Simulation summary

formula; symmetry; system; theory; remark; E_surf [J m⁻²]
RbAuCdS2; Pcca; (001) surface, 3.5 Å film; PET-MAD-S 1.6 (machine-learned potential); -; 0.3
KP₃Zn₄; No. 166; (112̄0) slab, 6.0 Å thick; LDA; doubtful: it includes the strain energy of another functional's geometry; 0.7
PPdRu; No. 216; (110) slab, 5.9 Å thick; PBEsol; -; 1.8
Ir₂Ti₃Zn₃; No. 189; (101̄0) slab, 18.1 Å thick; r²SCAN; -; 2.3
C₃NbTa₂; No. 164; (101̄0) slab, 10.9 Å thick; MS1; doubtful: it includes the strain energy of another functional's geometry; 3.2
MnSbTe; P21/c; (001) surface, 5.9 Å film; PET-OMat-S (machine-learned potential); -; 0.3
CGa₂Nb₃; No. 213; (001) slab, 5.3 Å thick; r2SCAN+D3(BJ); -; 2.9
CoPd₂; No. 139; (001) slab, 22.2 Å thick; MACE-MPA-0 (machine-learned potential); -; 1.3
LiAlO2; I41/amd; (110) surface, 5.5 Å film; HSE06; -; 1.9
Y2CrMoCSi2; Cm; (010) surface, 5.6 Å film; PET-OMat-S (machine-learned potential); -; 1.9
CuNi₂; No. 141; (001) slab, 10.5 Å thick; EAM (force field); -; 2.8
Co₄CuPt₅; No. 123; (110) slab, 7.6 Å thick; r2SCAN+rVV10; doubtful: it includes the strain energy of another functional's geometry; 2.5
silver aluminium sulfide (AgAlS₂); No. 33; (010) slab, 3.9 Å thick; r²SCAN; -; 0.5
Sc2N; I41/amd; (001) surface, 11.8 Å film; SCAN+rVV10; doubtful: it includes the strain energy of another functional's geometry; 1.5
FeCoNi3; I4mm; (110) surface, 5.2 Å film; r2SCAN+rVV10; -; 2.8
AlCrHfRu; No. 216; (110) slab, 11.0 Å thick; AM05; doubtful: it includes the strain energy of another functional's geometry; 2.6